DFT results

An O atom (bonded to 2 In and 1 Ga; 2.84 Å from the defect) at interstitial H (charge -1; as H on metal; nearest metals In at 1.8 Å, In at 2.1 Å, Ga at 2.9 Å, In at 3.6 Å and In at 3.7 Å) in amorphous In-Ga-Zn oxide (In:Ga:Zn = 10:1:1) was studied in r²SCAN (remark: such values missed their lab check; a learned potential made the glass; usually not the lowest form at this charge), where its quadrupole coupling C_Q of ¹⁷O equals 5.19 MHz and its field-gradient asymmetry η equals 0.23.